First-principles data

RePtSb (F-43m) was studied in LDA (remark: doubtful), where its energy of formation equals 0.92 eV per atom. Mg5Cd2O7 (I4/mmm) (on the lattice of Mg5Zn2O7) was studied in GGA-PBE, where its mean distance to the nearest neighbour equals 2.045 Å and its mean distance from the Cd site to its 6 nearest neighbours equals 2.181 Å. Within LDA, HfZrO4 (Pmmn) is found to have an energy of formation of -3.90 eV per atom. Within GGA-PBE, Hf3ZrNb2N6 (P3m1) (-3% biaxial strain in the (0001) plane) is found to have a density of states within about 0.4 eV of the Fermi level of 0.324 states/eV per atom, an energy relative to the unstrained cell of 29.07 meV/atom and a mean in-plane stress, positive in tension of -13.53 GPa. Sr2SnZrO6 (Pmm2) (at 4 GPa) was studied in GGA-PBEsol (remark: doubtful), where its hole mass (harmonic mean over directions) equals 1.293 m_e. Within GGA-PBEsol, CuNa2SbI6 (P4/m) is found to have an energy of formation of -0.73 eV per atom. ZrWGe4 (P2) (+1.5% biaxial strain in the (001) plane) was studied in optB88-vdW, where its density of states within about 0.4 eV of the Fermi level equals 0.374 states/eV per atom. Within WC, TiSi (Cmmm) is found to have a lowest optical phonon at the zone centre (negative if imaginary) of 143.7 cm⁻¹. Re3S4Cl (P-1) (-1.5% biaxial strain in the (001) plane) was studied in PBE+D3(BJ), where its longest distance from Re to its first shell of neighbours equals 2.657 Å and its strain normal to the (001) plane equals 1.261 %. Within HSE06@PBE, MgZr2O5 (Cmcm) (+1.5% biaxial strain in the (001) plane, other dimensions held) is found to have a calculated smallest direct gap of 6.458 eV. Within GGA-PBE, FeNiC2O6 (R-3) (remark: not the ground state) is found to have an energy of formation of -1.17 eV per atom. InBPSb (R3m) was studied in PET-OMAD-S (machine-learned potential), where its volume equals 21.4 Å³ per atom. Ti3Se4 (C2/m) was studied in r²SCAN, where its volume equals 20.4 Å³ per atom. Cu2AuAl (Fm-3m) (at 2.5 GPa) was studied in GGA-PBEsol, where its density of states within about 0.2 eV of the Fermi level equals 0.255 states/eV per atom and its mean Fermi velocity equals 12.53 10⁵ m/s. Within LDA, MgCdZn4S6 (R3m) is found to have a calculated smallest direct gap of 1.612 eV. Within GGA-PBE, InBi (R-3m) is found to have a density of states within about 0.2 eV of the Fermi level of 0.562 states/eV per atom.